First-principles data

[DFT (r2SCAN)] lanthanum iridium tin arsenide (LaIr2SnAs) (P4/nmm, tetragonal): absorption cross section per particle volume (C_abs/V) for a small sphere immersed in water, 400 to 700 nm = 15 μm²/μm³, absorption cross section per particle volume (C_abs/V) for a small sphere immersed in water, 700 to 1350 nm = 6.3 μm²/μm³
[r2SCAN+rVV10] GaHTe (Cm, monoclinic): hole mass 5° off the c-axis = 1.6 m_0, b-axis hole mass m_h,b = 2.2 m_0, hole effective mass at 5° from the normal to the bc plane = 2.3 m_0
[r2SCAN+rVV10] SrSnOTe (Pnma, orthorhombic): Sn 5s PDOS per atom integrated over occupied states = 1.7, Sn 5s-band center vs. VBM (occupied states) = -6.04 eV, Sn 5p PDOS per atom integrated over occupied states = 1.8, Sn 5p-band center vs. VBM (occupied states) = -3.62 eV, O 2p PDOS per atom integrated over occupied states = 5.2, O 2p-band center vs. VBM (occupied states) = -3.62 eV
[DFT (r2SCAN)] europium iridium silicide (EuIrSi3) (I4mm, tetragonal), 151Eu Mössbauer resonance: δ_IS (Eu, rel. to EuF3) = -7.7 mm/s, e²qQ for Eu = 5.49 mm/s, europium electric field gradient (V_zz) = 4.37 ×10²¹ V/m², asymmetry parameter of the electric field gradient at Eu = 0.00
[hybrid DFT (HSE06)] BiPSe4 (C2/c, monoclinic): computed electronic band gap = 1.23 eV
[r2SCAN+rVV10] Ga2GeBi (I-42d): absorption cross section per particle volume (C_abs/V) for a small sphere immersed in water, 400 to 700 nm = 13 μm²/μm³, absorption cross section per particle volume (C_abs/V) for a small sphere immersed in water, 700 to 1350 nm = 12 μm²/μm³
[DFT (r2SCAN)] Ni-Rh-Pt compound Ni4RhPt5 (P4/mmm, tetragonal): Rh atomic magnetic moment μ(Rh) = 0.96 μB
[r2SCAN+U] barium yttrium iron oxide (BaYFe4O7) (P2_1, monoclinic): K_0 = 117 GPa
[hybrid DFT (HSE06)] silver copper fluoride (Ag2Cu4F9) (C2/c, monoclinic): computed electronic band gap = 0.00 eV
[DFT (r2SCAN)] lanthanum iron phosphide (LaFe4P12) (Im-3, cubic): second-order elastic constant C11 = 346 GPa, second-order elastic constant C12 = 72.7 GPa, second-order elastic constant C44 = 126 GPa
[DFT (r2SCAN)] Ba-Ag-Sn compound BaAg2Sn2 (C2/m, monoclinic): avg. Im ε_inter for λ from 800 to 2500 nm = 10
[hybrid DFT (HSE06)] (C8H14N2)Cl2 (P-1, triclinic): computed electronic band gap = 4.95 eV